Relaxed structures from a DFT study of these cases, among others:
- a bilayer of GaSe-type Ga2SSe (Se-Ga-Ga-S from the bottom) on ZrS2 in AbC AbbA stacking; sites lettered from the bottom, anions in capitals, strained to a common lattice
- a bilayer of GaSe-type Ga2SSe (Se-Ga-Ga-S from the bottom) on ZrS2 in AbC BccB stacking; sites lettered from the bottom, anions in capitals, strained to a common lattice
- a bilayer of GaSe-type Ga2SSe (Se-Ga-Ga-S from the bottom) on ZrS2 midway between AbC AbbA and AbC BccB stacking; sites lettered from the bottom, anions in capitals, strained to a common lattice
- a bilayer of GaSe-type Ga2SSe (Se-Ga-Ga-S from the bottom) on ZrS2 in AbC CaaC stacking; sites lettered from the bottom, anions in capitals, strained to a common lattice
- a bilayer of GaSe-type Ga2SSe (Se-Ga-Ga-S from the bottom) on ZrS2 sliding from AbC AbbA to AbC BccB stacking; sites lettered from the bottom, anions in capitals, strained to a common lattice
- a bilayer of GaSe-type Ga2SSe (Se-Ga-Ga-S from the bottom) on ZrS2 with its upper layer shifted 1/6 of the cell's long diagonal from AbC CaaC stacking; sites lettered from the bottom, anions in capitals, strained to a common lattice
- a bilayer of GaSe-type Ga2SSe (Se-Ga-Ga-S from the bottom) on ZrS2 with its upper layer shifted 5/12 of the cell's long diagonal from AbC CaaC stacking; sites lettered from the bottom, anions in capitals, strained to a common lattice
- a bilayer of GaSe-type Ga2SSe (Se-Ga-Ga-S from the bottom) on ZrS2 with its upper layer shifted 7/12 of the cell's long diagonal from AbC CaaC stacking; sites lettered from the bottom, anions in capitals, strained to a common lattice

They can include metastable forms, forms that only their symmetry keeps from distorting, and reference structures, such as a clean host or a free molecule. Many lattices were held, and may come from another functional.

A free-standing sheet (2 S and 1 Zr atoms), relaxed in r2SCAN+rVV10:
3
Lattice="3.1784 -1.835 0 3.1784 1.835 0 0 0 17" pbc="T T F"
S 0 0 7.055
Zr 2.119 0 8.5
S 4.238 0 9.945

A free-standing sheet (2 Ga, 3 S, 1 Se and 1 Zr atoms), relaxed in r2SCAN+rVV10:
7
Lattice="3.1784 -1.835 0 3.1784 1.835 0 0 0 25" pbc="T T F"
S 0 0 6.853
Zr 2.119 0 8.298
S 4.238 0 9.743
Se 4.238 0 13.469
Ga 0 0 14.668
Ga 0 0 17.103
S 4.238 0 18.137

A free-standing sheet (2 Ga, 3 S, 1 Se and 1 Zr atoms), relaxed in r2SCAN+rVV10 with the layers' lateral shift held:
7
Lattice="3.1784 -1.835 0 3.1784 1.835 0 0 0 25" pbc="T T F"
S 0 0 6.988
Zr 2.122 0 8.433
S 4.234 0 9.879
Se 5.312 0 13.348
Ga 1.07 0 14.547
Ga 1.047 0 16.982
S 5.285 0 18.015

A free-standing sheet (2 Ga, 3 S, 1 Se and 1 Zr atoms), relaxed in r2SCAN+rVV10:
7
Lattice="3.1784 -1.835 0 3.1784 1.835 0 0 0 25" pbc="T T F"
S 0 0 7.147
Zr 2.119 0 8.592
S 4.238 0 10.039
Se 0 0 13.164
Ga 2.119 0 14.362
Ga 2.119 0 16.797
S 0 0 17.831

A free-standing sheet (2 Ga, 3 S, 1 Se and 1 Zr atoms), relaxed in r2SCAN+rVV10 with the layers' lateral shift held:
7
Lattice="3.1784 -1.835 0 3.1784 1.835 0 0 0 25" pbc="T T F"
S 6.356 0 7.117
Zr 2.118 0 8.562
S 4.239 0 10.009
Se 0.523 0 13.204
Ga 2.644 0 14.402
Ga 2.654 0 16.837
S 0.536 0 17.871

A free-standing sheet (2 Ga, 3 S, 1 Se and 1 Zr atoms), relaxed in r2SCAN+rVV10 with the layers' lateral shift held:
7
Lattice="3.1784 -1.835 0 3.1784 1.835 0 0 0 25" pbc="T T F"
S 6.356 0 7.079
Zr 2.12 0 8.524
S 4.238 0 9.97
Se 1.058 0 13.238
Ga 3.179 0 14.437
Ga 3.179 0 16.872
S 1.06 0 17.905

A free-standing sheet (2 Ga, 3 S, 1 Se and 1 Zr atoms), relaxed in r2SCAN+rVV10 with the layers' lateral shift held:
7
Lattice="3.1784 -1.835 0 3.1784 1.835 0 0 0 25" pbc="T T F"
S 0 0 7.083
Zr 2.121 0 8.528
S 4.236 0 9.974
Se 1.594 0 13.229
Ga 3.713 0 14.428
Ga 3.703 0 16.863
S 1.584 0 17.896

A free-standing sheet (2 Ga, 3 S, 1 Se and 1 Zr atoms), relaxed in r2SCAN+rVV10:
7
Lattice="3.1784 -1.835 0 3.1784 1.835 0 0 0 25" pbc="T T F"
S 0 0 7.093
Zr 2.119 0 8.537
S 4.238 0 9.984
Se 2.119 0 13.205
Ga 4.238 0 14.404
Ga 4.238 0 16.839
S 2.119 0 17.872

A free-standing sheet (2 Ga, 3 S, 1 Se and 1 Zr atoms), relaxed in r2SCAN+rVV10 with the layers' lateral shift held:
7
Lattice="3.1784 -1.835 0 3.1784 1.835 0 0 0 25" pbc="T T F"
S 0 0 6.978
Zr 2.115 0 8.423
S 4.242 0 9.869
Se 3.165 0 13.355
Ga 5.287 0 14.555
Ga 5.309 0 16.99
S 3.19 0 18.023

A free-standing sheet (2 S and 1 Zr atoms), relaxed in rev-vdW-DF2:
3
Lattice="3.1836 -1.8381 0 3.1836 1.8381 0 0 0 17" pbc="T T F"
S 0 0 7.051
Zr 2.122 0 8.5
S 4.245 0 9.949

A free-standing sheet (2 Ga, 1 S and 1 Se atoms), relaxed in rev-vdW-DF2:
4
Lattice="3.1836 -1.8381 0 3.1836 1.8381 0 0 0 19" pbc="T T F"
S 0 0 7.13
Ga 2.122 0 8.189
Ga 2.122 0 10.64
Se 0 0 11.87

A free-standing sheet (2 Ga, 3 S, 1 Se and 1 Zr atoms), relaxed in rev-vdW-DF2:
7
Lattice="3.1836 -1.8381 0 3.1836 1.8381 0 0 0 25" pbc="T T F"
S 0 0 6.876
Zr 2.122 0 8.325
S 4.245 0 9.774
Se 4.245 0 13.387
Ga 0 0 14.619
Ga 0 0 17.071
S 4.245 0 18.13

A free-standing sheet (2 Ga, 3 S, 1 Se and 1 Zr atoms), relaxed in rev-vdW-DF2 with the layers' lateral shift held:
7
Lattice="3.1836 -1.8381 0 3.1836 1.8381 0 0 0 25" pbc="T T F"
S 0 0 7
Zr 2.126 0 8.448
S 4.241 0 9.898
Se 5.32 0 13.276
Ga 1.071 0 14.507
Ga 1.049 0 16.958
S 5.294 0 18.017

A free-standing sheet (2 Ga, 3 S, 1 Se and 1 Zr atoms), relaxed in rev-vdW-DF2:
7
Lattice="3.1836 -1.8381 0 3.1836 1.8381 0 0 0 25" pbc="T T F"
S 0 0 7.156
Zr 2.122 0 8.604
S 4.245 0 10.058
Se 0 0 13.093
Ga 2.122 0 14.323
Ga 2.122 0 16.775
S 0 0 17.833

A free-standing sheet (2 Ga, 3 S, 1 Se and 1 Zr atoms), relaxed in rev-vdW-DF2 with the layers' lateral shift held:
7
Lattice="3.1836 -1.8381 0 3.1836 1.8381 0 0 0 25" pbc="T T F"
S 6.366 0 7.127
Zr 2.122 0 8.575
S 4.246 0 10.027
Se 0.523 0 13.132
Ga 2.648 0 14.363
Ga 2.659 0 16.814
S 0.537 0 17.873

A free-standing sheet (2 Ga, 3 S, 1 Se and 1 Zr atoms), relaxed in rev-vdW-DF2 with the layers' lateral shift held:
7
Lattice="3.1836 -1.8381 0 3.1836 1.8381 0 0 0 25" pbc="T T F"
S 6.366 0 7.085
Zr 2.124 0 8.533
S 4.245 0 9.985
Se 1.059 0 13.169
Ga 3.184 0 14.4
Ga 3.185 0 16.852
S 1.062 0 17.911

A free-standing sheet (2 Ga, 3 S, 1 Se and 1 Zr atoms), relaxed in rev-vdW-DF2 with the layers' lateral shift held:
7
Lattice="3.1836 -1.8381 0 3.1836 1.8381 0 0 0 25" pbc="T T F"
S 6.367 0 7.084
Zr 2.125 0 8.532
S 4.243 0 9.983
Se 1.595 0 13.164
Ga 3.717 0 14.395
Ga 3.711 0 16.847
S 1.589 0 17.906

A free-standing sheet (2 Ga, 3 S, 1 Se and 1 Zr atoms), relaxed in rev-vdW-DF2:
7
Lattice="3.1836 -1.8381 0 3.1836 1.8381 0 0 0 25" pbc="T T F"
S 0 0 7.094
Zr 2.122 0 8.542
S 4.245 0 9.993
Se 2.122 0 13.139
Ga 4.245 0 14.37
Ga 4.245 0 16.822
S 2.122 0 17.881

A free-standing sheet (2 Ga, 3 S, 1 Se and 1 Zr atoms), relaxed in rev-vdW-DF2 with the layers' lateral shift held:
7
Lattice="3.1836 -1.8381 0 3.1836 1.8381 0 0 0 25" pbc="T T F"
S 0.001 0 6.984
Zr 2.118 0 8.433
S 4.249 0 9.883
Se 3.172 0 13.287
Ga 5.298 0 14.518
Ga 5.316 0 16.97
S 3.194 0 18.029

A free-standing sheet (2 S and 1 Zr atoms), relaxed in optB86b-vdW:
3
Lattice="3.1777 -1.8347 0 3.1777 1.8347 0 0 0 17" pbc="T T F"
S 0 0 7.048
Zr 2.118 0 8.5
S 4.237 0 9.952

A free-standing sheet (2 Ga, 1 S and 1 Se atoms), relaxed in optB86b-vdW:
4
Lattice="3.1777 -1.8347 0 3.1777 1.8347 0 0 0 19" pbc="T T F"
S 0 0 7.131
Ga 2.118 0 8.192
Ga 2.118 0 10.638
Se 0 0 11.869

A free-standing sheet (2 Ga, 3 S, 1 Se and 1 Zr atoms), relaxed in optB86b-vdW:
7
Lattice="3.1777 -1.8347 0 3.1777 1.8347 0 0 0 25" pbc="T T F"
S 0 0 6.875
Zr 2.118 0 8.327
S 4.237 0 9.779
Se 4.237 0 13.39
Ga 0 0 14.623
Ga 0 0 17.07
S 4.237 0 18.131

A free-standing sheet (2 Ga, 3 S, 1 Se and 1 Zr atoms), relaxed in optB86b-vdW with the layers' lateral shift held:
7
Lattice="3.1777 -1.8347 0 3.1777 1.8347 0 0 0 25" pbc="T T F"
S 0 0 6.994
Zr 2.122 0 8.446
S 4.233 0 9.899
Se 5.311 0 13.281
Ga 1.069 0 14.514
Ga 1.047 0 16.961
S 5.284 0 18.022

A free-standing sheet (2 Ga, 3 S, 1 Se and 1 Zr atoms), relaxed in optB86b-vdW:
7
Lattice="3.1777 -1.8347 0 3.1777 1.8347 0 0 0 25" pbc="T T F"
S 0 0 7.152
Zr 2.118 0 8.603
S 4.237 0 10.059
Se 0 0 13.098
Ga 2.118 0 14.329
Ga 2.118 0 16.777
S 0 0 17.838

A free-standing sheet (2 Ga, 3 S, 1 Se and 1 Zr atoms), relaxed in optB86b-vdW with the layers' lateral shift held:
7
Lattice="3.1777 -1.8347 0 3.1777 1.8347 0 0 0 25" pbc="T T F"
S 6.354 0 7.122
Zr 2.118 0 8.573
S 4.238 0 10.029
Se 0.522 0 13.138
Ga 2.643 0 14.37
Ga 2.654 0 16.817
S 0.536 0 17.878

A free-standing sheet (2 Ga, 3 S, 1 Se and 1 Zr atoms), relaxed in optB86b-vdW with the layers' lateral shift held:
7
Lattice="3.1777 -1.8347 0 3.1777 1.8347 0 0 0 25" pbc="T T F"
S 6.354 0 7.082
Zr 2.12 0 8.533
S 4.237 0 9.988
Se 1.057 0 13.173
Ga 3.178 0 14.405
Ga 3.179 0 16.853
S 1.06 0 17.914

A free-standing sheet (2 Ga, 3 S, 1 Se and 1 Zr atoms), relaxed in optB86b-vdW with the layers' lateral shift held:
7
Lattice="3.1777 -1.8347 0 3.1777 1.8347 0 0 0 25" pbc="T T F"
S -0.001 0 7.082
Zr 2.121 0 8.533
S 4.235 0 9.987
Se 1.592 0 13.168
Ga 3.711 0 14.4
Ga 3.704 0 16.848
S 1.586 0 17.909

A free-standing sheet (2 Ga, 3 S, 1 Se and 1 Zr atoms), relaxed in optB86b-vdW:
7
Lattice="3.1777 -1.8347 0 3.1777 1.8347 0 0 0 25" pbc="T T F"
S 0 0 7.09
Zr 2.118 0 8.541
S 4.237 0 9.995
Se 2.118 0 13.144
Ga 4.237 0 14.377
Ga 4.237 0 16.825
S 2.118 0 17.885

A free-standing sheet (2 Ga, 3 S, 1 Se and 1 Zr atoms), relaxed in optB86b-vdW with the layers' lateral shift held:
7
Lattice="3.1777 -1.8347 0 3.1777 1.8347 0 0 0 25" pbc="T T F"
S 0.001 0 6.981
Zr 2.114 0 8.433
S 4.241 0 9.886
Se 3.165 0 13.29
Ga 5.287 0 14.524
Ga 5.307 0 16.971
S 3.189 0 18.032

A free-standing sheet (2 Ga, 3 S, 1 Se and 1 Zr atoms), relaxed in LDA:
7
Lattice="3.1297 -1.8069 0 3.1297 1.8069 0 0 0 25" pbc="T T F"
S 0 0 6.975
Zr 2.086 0 8.416
S 4.173 0 9.86
Se 4.173 0 13.381
Ga 0 0 14.594
Ga 0 0 17
S 4.173 0 18.044

A free-standing sheet (2 Ga, 3 S, 1 Se and 1 Zr atoms), relaxed in LDA with the layers' lateral shift held:
7
Lattice="3.1297 -1.8069 0 3.1297 1.8069 0 0 0 25" pbc="T T F"
S -0.001 0 7.107
Zr 2.089 0 8.549
S 4.171 0 9.994
Se 5.227 0 13.262
Ga 1.051 0 14.475
Ga 1.034 0 16.882
S 5.207 0 17.925

A free-standing sheet (2 Ga, 3 S, 1 Se and 1 Zr atoms), relaxed in LDA:
7
Lattice="3.1297 -1.8069 0 3.1297 1.8069 0 0 0 25" pbc="T T F"
S 0 0 7.292
Zr 2.086 0 8.732
S 4.173 0 10.182
Se 0 0 13.061
Ga 2.086 0 14.272
Ga 2.086 0 16.679
S 0 0 17.723

A free-standing sheet (2 Ga, 3 S, 1 Se and 1 Zr atoms), relaxed in LDA with the layers' lateral shift held:
7
Lattice="3.1297 -1.8069 0 3.1297 1.8069 0 0 0 25" pbc="T T F"
S 6.258 0 7.255
Zr 2.087 0 8.696
S 4.174 0 10.145
Se 0.513 0 13.105
Ga 2.603 0 14.317
Ga 2.615 0 16.724
S 0.528 0 17.767

A free-standing sheet (2 Ga, 3 S, 1 Se and 1 Zr atoms), relaxed in LDA with the layers' lateral shift held:
7
Lattice="3.1297 -1.8069 0 3.1297 1.8069 0 0 0 25" pbc="T T F"
S 6.258 0 7.207
Zr 2.089 0 8.648
S 4.172 0 10.095
Se 1.041 0 13.147
Ga 3.129 0 14.359
Ga 3.131 0 16.766
S 1.045 0 17.81

A free-standing sheet (2 Ga, 3 S, 1 Se and 1 Zr atoms), relaxed in LDA with the layers' lateral shift held:
7
Lattice="3.1297 -1.8069 0 3.1297 1.8069 0 0 0 25" pbc="T T F"
S 6.258 0 7.202
Zr 2.09 0 8.643
S 4.171 0 10.089
Se 1.567 0 13.145
Ga 3.654 0 14.358
Ga 3.649 0 16.764
S 1.562 0 17.808

A free-standing sheet (2 Ga, 3 S, 1 Se and 1 Zr atoms), relaxed in LDA:
7
Lattice="3.1297 -1.8069 0 3.1297 1.8069 0 0 0 25" pbc="T T F"
S 0 0 7.21
Zr 2.086 0 8.65
S 4.173 0 10.097
Se 2.086 0 13.123
Ga 4.173 0 14.335
Ga 4.173 0 16.742
S 2.086 0 17.786

A free-standing sheet (2 Ga, 3 S, 1 Se and 1 Zr atoms), relaxed in LDA with the layers' lateral shift held:
7
Lattice="3.1297 -1.8069 0 3.1297 1.8069 0 0 0 25" pbc="T T F"
S 0.001 0 7.092
Zr 2.082 0 8.533
S 4.176 0 9.978
Se 3.12 0 13.274
Ga 5.209 0 14.486
Ga 5.225 0 16.893
S 3.138 0 17.937

A free-standing sheet (2 Ga, 3 S, 1 Se and 1 Zr atoms), relaxed in r2SCAN+rVV10 with the layers' lateral shift held:
7
Lattice="3.1784 -1.835 0 3.1784 1.835 0 0 0 25" pbc="T T F"
S 3.178 1.834 7.036
Zr 2.12 -0.002 8.481
S 4.238 0.003 9.927
Se 1.059 0.446 13.284
Ga 3.179 0.451 14.483
Ga 3.179 0.469 16.918
S 1.059 0.469 17.951
